magnesium-doped Hf<sub>0.5</sub>Zr<sub>0.5</sub>O<sub>2</sub> in the polar Pca2_1 phase, Mg on 6.25% of cation sites with compensating V_O on 3.12% of O sites (film orientation (001), biaxial strain 0%, one Hf<sub>15</sub>Zr<sub>15</sub>Mg<sub>2</sub>O<sub>62</sub> SQS, switching path: uniform, via tetragonal) was studied in r2SCAN+rVV10 (remark: this method missed its lab check; the tetragonal structure is distorted; real films switch at far lower fields), where its intrinsic coercive field from the path's steepest slope (forward) equals 11.0 MV/cm and its intrinsic coercive field from the path's steepest slope (backward) equals 8.8 MV/cm.
the reaction Ir(MeCp)(chd)* → Ir(cyclo[CH2CHCHCHCHCH])(MeCp)* + H* on Ir(111) precovered with 5.6 CO per nm² (1.61 nm² cell, chd: 1,3-cyclohexadiene) was studied in optB88-vdW//rev-vdW-DF2 (remark: the same calculation in rev-vdW-DF2 missed its lab check on clean surfaces' barriers; it binds differently on the clean surface), where its energy of the transition state less that on the clean surface, both relative to the gas equals -0.30 eV.
An S atom (in F4S; bonded to 4 F) of reacted SF6 (split into F4S (on La) and 2 × F (on La)) on bare hexagonal La2O3(0001) (coverage 0.83 per nm²) was studied in HSE06 ΔSCF on r2SCAN+rVV10 geometries (remark: its lab check passed, but had no case like this; other products may be lower; a little less sure, as it converged slowly; functionals disagree widely), where its core-level S 2p3/2 binding energy (from the vacuum level of the adsorbate-free surface, calibrated to one measured line) equals 175.29 eV.
Ba on Dy's site in Dy2O3 (Ia-3) (on the 8a site with 6 O neighbours at a mean 2.28 Å) was studied in DD-RSH-CAM (remark: a further charge may be stable; this method missed its lab check), where its highest stable charge equals 1 e and its lowest stable charge equals -1 e.